Simulation summary

PBEsol predicts that a (010) slab of Ba3In2Bi4 (~7 Å thick, indexed on the ordered crystal's axes, outermost In replaced by Tl) has a work function of 3.40 eV.

r2SCAN+rVV10 gives the (110) surface of SrCa2Zn3 (P4/mmm) (10.4 Å film) a work function of 3.08 eV.

LDA gives a (101)-oriented surface of tetragonal Y3AgZn2 (#123) (t_film = 6.7 Å) a work function of 2.85 eV.

r²SCAN predicts that a (100)-oriented surface of orthorhombic tungsten digermanide (#62) (t_film = 9.5 Å) has a work function of 4.99 eV.

PBEsol predicts that a (11-20)-oriented surface of rhombohedral ordered Hf0.5Zr0.5Cu3 (#148) (t_film = 11.1 Å) has a work function of 4.84 eV.

HSEsol gives the (101) surface of Hf2TiSi2 (P4/mbm) (11.3 Å film) a work function of 3.81 eV.

r2SCAN+rVV10 predicts that a (110)-oriented surface of tetragonal Co4CuGa5 (#123) (t_film = 4.0 Å) has a work function of 4.59 eV.

r²SCAN gives a (110) film of Ta5Nb4Pt (about 9 Å thick ({110} on the underlying cubic axes), with Zr for the outermost Nb) a work function of 4.23 eV.

r²SCAN gives a (111)-oriented surface of L12 titanium trialuminide (t_film = 6.8 Å) a work function of 4.59 eV.

PBEsol predicts that the (11-20) surface of Ca2BiSb (R3m) (7.3 Å film) has a work function of 3.61 eV.

WC gives a (111)-oriented surface of cubic rhodium(IV) oxide (#205) (t_film = 8.3 Å) a work function of 6.58 eV.

HSEsol+SOC predicts that the (11-20) surface of WMoCr (P3m1) (6.5 Å film) has a work function of 4.95 eV.

r²SCAN gives the (100) surface of WTiO4 (P21212) (7.0 Å film) a work function of 5.25 eV.

r²SCAN predicts that the (110) surface of RuPtP (F-43m) (3.9 Å film) has a work function of 5.06 eV.

OFR2 predicts that the (10-11) surface of Cu2Sb3 (R-3c) (11.2 Å film) has a work function of 4.38 eV.

HSE06 predicts that a (010) slab of In5Ge (ca. 8 Å thick, outermost indium exchanged for gallium) has a work function of 4.10 eV.